{"formula": "hydroxylated m-HfO2(-111) (2.3 terminal OH and 2.3 μ-OH per nm²)", "case": "band of the Mo-O stretch of O bonded to Mo (one mode per cell) at the reacting site before the step O-MoF5* + H2O → O-MoF4(OH)* + HF (earlier: MoF6 binds at O-H and loses F as HF), cell area 1.3 nm²", "xc": "rev-vdW-DF2", "remark": "other bonds also changed, which the equation doesn't show", "mean internuclear distance r of the bonds taking part in the stretch [Å]": 1.676}
{"formula": "the transition state of the gas-phase protolysis MoI4 + HCl → MoClI3 + HI", "case": "triplet path", "xc": "ωB97X-D3(BJ)", "d(H–I) of the forming bond [Å]": 2.00, "MBO of the forming H–I bond": 0.37}
{"formula": "[Ba(C2H4NO2)(H2O)8]+ in water", "case": "capped square antiprismatic, singlet, ligand bound by 1 carboxyl O; ligand, in any protonation state: glycinate", "xc": "ωB97M-V/SMD//B3LYP-D4 with no outer waters", "Ba–O(carboxy) WBI": 0.05, "min. Ba–O(aqua) Wiberg bond order (WBO)": 0.03, "greatest Ba–Ow Wiberg index among the water ligands": 0.04}
{"formula": "the reaction Ru(acac)3* → Ru(acac)2* + acac* on Ru(0001) precovered with 12.6 Si per nm²", "case": "1.59 nm² cell, acac: acetylacetonate", "xc": "optB88-vdW//rev-vdW-DF2", "remark": "the same calculation in rev-vdW-DF2 missed its lab check on clean surfaces' barriers; the layer has a lower arrangement that the search missed; the search may have missed a lower arrangement of the layer; the path may rise further; only an estimate, as no saddle converged", "ETS − E(gas-phase reactant) [eV]": -0.57}
{"formula": "oxygen vacancy with an added hydrogen atom near the interface of SiO2 deposited on the polar faces of GaN", "case": "interface 1, GaN (0001) (Ga face)/amorphous SiO2, d = 5.8 Å into the SiO2", "xc": "r²SCAN", "remark": "one site in one model; the passivant doesn't stay bonded at the defect; the defect moves or rebonds away from this site; this method missed its lab check", "d(O-H), q = +3 [Å]": 0.973, "ωe of the O-H stretch, charge state +3 [cm-1]": 3666, "anharmonic O–H stretching frequency, charge state +3 [cm-1]": 3492, "harmonic O–D stretching frequency, charge state +3 [cm-1]": 2669, "anharmonic O-D stretching frequency, charge state +3 [cm-1]": 2576}
{"formula": "β-Si3N4 (0001) surface without adsorbates", "case": "C atom (bonded to H and 2 C, and to Si of the surface) of intact adsorbed hexafluoroacetylacetone (enol), surface coverage 0.67 nm⁻²", "xc": "r2SCAN+rVV10", "remark": "the surface is metastable, as it has a lower form; at best metastable, as a reacted form is lower", "r(C-H) [Å]": 1.09, "shortest C–C bond length [Å]": 1.56, "maximum C–C bond length [Å]": 1.57, "C–Si bond length to the surface [Å]": 1.89, "height z (z = 0 at the top heavy atom of the adsorbate-free surface) [Å]": 1.1}
{"formula": "bulk AlSb (F-43m) in which 1.56% of the antimony sites are occupied by silicon (impurity density 2.7×10²⁰ cm⁻³)", "case": "periodic doping, neutral charge state, lattice vectors held at pristine r2SCAN+rVV10 values, SOC off", "xc": "TASK on r2SCAN geometries", "remark": "not checked against measurements", "root-mean-square matrix element for hole scattering by dopants, multiplied by the cell volume, at wavevector transfer 0.44 Å⁻¹ and 0.16 eV from the band edge [eV Å³]": 35}
{"formula": "Mn_Mo–H_ad complex in free-standing monolayer 2H-MoTe2", "xc": "HSE06", "remark": "the same atoms are lower as another defect; a hybrid suits the metal reservoir poorly; a lower bound, as the guest's own compounds aren't counted; not checked against measurements", "formation energy of the neutral defect in the Mo-rich limit, μ_Mn from α-Mn, μ_H from H2 gas [eV]": 1.72, "formation energy of the neutral defect in the Te-rich limit, μ_Mn from α-Mn, μ_H from H2 gas [eV]": 0.72}
{"formula": "gas-phase reaction MoO2Br2 + SiCl(OSiH3)3 → MoO2BrCl + SiBr(OSiH3)3", "case": "second reactant: a molecular model of a chloride; surface modeled: silica", "xc": "transition-state theory with Eckart tunneling on ωB97M-V//ωB97X-D3(BJ)", "remark": "not checked against measurements", "log10(k∞/k_coll) at 100 °C": -23.5, "log10(k∞/k_coll) at 200 °C": -20.1, "log10(k∞/k_coll) at 300 °C": -17.9, "log10(k∞/k_coll) at 400 °C": -16.3}
{"formula": "reconstructed a-Al2O3 surface with F", "case": "one impact of a neutral 35 eV Ar atom, normal incidence aimed 1.32 Å from F and 1.45 Å from Al, these being 0.7 Å above and 0.5 Å below the top respectively, slab at 0 K", "xc": "PBEsol on r2SCAN geometries", "remark": "not checked against measurements; one trajectory, not a mean; a learned potential made the glass", "post-impact energy of the relaxed slab and all species leaving it, kinetic energy excluded, with respect to the original slab and the isolated projectile [eV]": 0.56}
{"formula": "MgO (magnesium oxide)", "sg": "Fm-3m", "case": "Mg-site vacancy neighboring Na replacing Mg, charge 0, spin 3/2, about Cs symmetry, nucleus: Mg with 6 O at 2.00 to 2.22 Å, 4.7 Å from the atom with the most spin", "xc": "r2SCAN on HSE06 geometries", "remark": "the isotropic part lacks core polarization", "isotropic HFCC of magnesium-25 [MHz]": 1.47, "²⁵Mg axial hyperfine parameter b (A∥ = a + 2b) [MHz]": -0.22}
{"formula": "amorphous In3GaZn2O8 capped with amorphous Al2O3", "case": "O atom (bonded to 3 Al at 1.79 to 1.94 Å; 4.3 Å from the defect's centre; 4.4 Å into the amorphous Al2O3 from the other interface) at an O vacancy (charge +2; 3.3 Å into the amorphous Al2O3 from the interface) in a stack", "xc": "PBEsol ΔSCF on HSE06 geometries", "remark": "atoms' shifts narrowly missed their lab check; one small model of the interface; includes a wider rearrangement of the stack", "ΔEB(O 1s) referenced to the average line position inside the a-Al2O3 layer without the defect [eV]": 0.91, "O 1s core-level shift in the initial-state approximation, relative to the average for atoms inside the amorphous Al2O3 in the absence of the defect [eV]": 1.12, "ΔBE(O 1s), final-state component, w.r.t. avg. BE inside defect-free a-Al2O3 [eV]": -0.21}
{"formula": "F-modified Mo(110) (7.2 F nm⁻² added to the bare surface)", "case": "recoil ejection of F from the surface, 5.733 eV F recoil perpendicular to and away from the surface, outermost site, 3 F–Mo surface bonds, cell area 0.84 nm², 0 K, one run", "xc": "r2SCAN molecular dynamics", "remark": "may be off, as the trajectory didn't conserve energy well; the fragment may still share charge with the slab where its flight was stopped", "normal translational energy En of F at time 7.24 fs [eV]": 4.86, "normal translational energy En of F at time 15.45 fs [eV]": 3.49, "normal translational energy En of F at time 23.52 fs [eV]": 2.50, "normal translational energy En of F at time 35.17 fs [eV]": 1.81}
{"formula": "an O vacancy in amorphous In-Hf oxide (In:Hf = 5:1)", "case": "19 sampled sites that can trap electrons, Fermi level at the conduction band minimum", "xc": "HSE06 (relaxed in HSE06)", "remark": "a learned potential made the glass; not checked against measurements", "fraction of sites with stable charge state +2 [%]": 89, "fraction of sites with stable charge state 0 [%]": 11}
{"formula": "the reaction SiHBr3* → SiHBr2* + Br* on W(110)", "xc": "optB88-vdW//rev-vdW-DF2", "remark": "the same calculation in rev-vdW-DF2 missed its lab check; it probably has a faster way to split", "reaction barrier measured from the adsorbed reactant [eV]": 0.03, "ETS − E(gas-phase reactant) [eV]": -0.90}
{"formula": "O vacancy near the interface of SiO2 on both polar faces of 4H-SiC", "case": "5.2 Å into the amorphous SiO2 from interface 1, the Si face, (0001), of 4H-SiC against SiO2, total charge +1, reaction: Si-H-Si → Si-Si + H on a nearby anion", "xc": "HSE06", "remark": "one path at one site in one model; not checked against measurements", "energy barrier from the initial state to the transition state [eV]": 2.44}
{"formula": "substitutional As on the Ga site near the interface of In0.5Ga0.5As grown pseudomorphically on InP(001)", "case": "In0.5Ga0.5As side of interface 1, depth 2.3 Å, 4 As first neighbours", "xc": "HSE06", "remark": "one site in one model; this method missed its lab check", "U_eff (q = +1) [eV]": 0.29}
{"formula": "cubic cadmium telluride", "case": "Cr replacing Cd, total spin moment of 3 μB in the +1 charge state and 4 μB in the 0 charge state", "xc": "r²SCAN", "remark": "this method missed its lab check", "charge-state transition level (+/0) referenced to the VBM [eV]": 0.21, "charge-state transition level (+/0) under the CBM [eV]": 0.97}
{"formula": "tetragonal (P42/nmc) HfO2 with Al on 6.25% of the cation sites, Gd on 6.25% of the cation sites and compensating vacancies on 3.12% of the O sites", "case": "stress-free, one quasi-random Hf28Al2Gd2O62 cell", "xc": "r2SCAN+rVV10", "remark": "not checked against measurements; the tetragonal cell is distorted, and is tetragonal only on average", "pseudocubic lattice parameter, shortest axis [Å]": 5.080, "bpc (apc ≤ bpc ≤ cpc) [Å]": 5.083, "length of the longest pseudocubic cell edge [Å]": 5.141}
{"formula": "TaN (tantalum nitride)", "sg": "P-62m", "case": "ε-phase, [2-1-10] tension, all other stress components relaxed", "xc": "r²SCAN", "true stress σ at a tensile strain of 20.9% [GPa]": 54.4, "true stress σ at a tensile strain of 21.2% [GPa]": 51.0, "true stress σ at a tensile strain of 22.5% [GPa]": 23.2}
{"formula": "Y2O3 in the amorphous state", "case": "one H2 molecule, static, min.-energy site, 1 cell, d(center–nearest atom) = 2.44 Å in pristine glass, min. contact d(H···O) = 2.10 Å", "xc": "r2SCAN+rVV10", "remark": "a learned potential made the glass; for the intact gas, which may also react with the glass", "q_Bader(molecule) [e]": -0.07, "length of the intramolecular bond (r_intra) [Å]": 0.768, "maximum displacement d_max of any glass atom [Å]": 0.05, "strain energy of the glass network [eV]": 0.02}
{"formula": "interstitial H near the interface of HfO2/SiO2 on Si0.75Ge0.25(001) strained to Si", "case": "0.6 Å into the Si0.75Ge0.25 from interface 1, the upper (001) face of Si0.75Ge0.25 against SiO2, bonded to 2 Si at charge +1, bonded to 1 Si at charge -1, Fermi level at the VBM of Si0.75Ge0.25, against H2 molecules", "xc": "r²SCAN", "remark": "one site in one model; its rebonding leaves an atom further out short of a bond; not checked against measurements", "formation energy of the -1 charge state [eV]": 1.35}
{"formula": "amorphous multicomponent oxide with In, Ga and Zn cations in a mole ratio of 1:3:2", "case": "O atom (bonded to 1 In, 1 Ga and 2 Zn at 1.91 to 2.16 Å), defect-free quenched configuration #8", "xc": "r²SCAN", "remark": "such values missed their lab check; a learned potential made the glass", "oxygen-17 quadrupolar coupling C_Q [MHz]": 3.42, "quadrupolar asymmetry parameter ηQ": 0.57}
{"formula": "bulk AlAs (F-43m) in which 3.12% of the arsenic sites are occupied by oxygen (impurity density 6.8×10²⁰ cm⁻³)", "case": "neutral dopants in a periodic supercell, lattice constants fixed at the undoped r2SCAN values, 3m site symmetry, without SOC", "xc": "r²SCAN", "remark": "not checked against measurements", "calculated average majority-spin in-gap impurity band energy relative to the VBM [eV]": 0.95, "calculated E_min − E_VBM for the majority-spin impurity band in the gap [eV]": 0.70, "calculated in-gap impurity band (IB) upper edge for majority spin (VBM = 0) [eV]": 1.02, "majority-spin in-gap impurity band (IB) filling factor [%]": 100, "projection of the spin-up (majority) in-gap impurity band onto the O atom [%]": 12, "proportion of the impurity-induced majority-spin gap states on the oxygen atom's nearest neighbours [%]": 35}